Calculations on P42/nmc-phase Hf0.5Zr0.5O2 whose cation sites are 12.5% Fe and whose O sites are 3.12% vacant, the vacancies compensating the dopant (stress-free, one quasi-random Hf14Zr14Fe4O62 cell) with r2SCAN+rVV10 (remark: the tetragonal cell is distorted, and is tetragonal only on average) yield a Bader charge of Fe (average) of 1.84 e, a Bader charge of Hf (average) of 2.73 e, a Bader charge of Zr (average) of 2.69 e and a Bader charge of O (average) of -1.34 e.
Calculations on HfO2 (polar orthorhombic Pca2₁) doped with Fe on 6.25% of the cation sublattice and charge-balanced by vacancies on 1.56% of O sites (stress-free, one quasi-random Hf30Fe2O63 cell) with r2SCAN+rVV10 yield a Bader charge of Fe (average) of 1.86 e, a Bader charge of Hf (average) of 2.73 e and a Bader charge of O (average) of -1.36 e.
Calculations on monoclinic HfO2, space group P21/c, doped with iron (12.5% of cation sites) and containing 3.12% compensating oxygen vacancies (stress-free, one quasi-random Hf28Fe4O62 cell) with r2SCAN+rVV10 yield a Bader charge of Fe (average) of 1.87 e, a Bader charge of Hf (average) of 2.71 e and a Bader charge of O (average) of -1.35 e.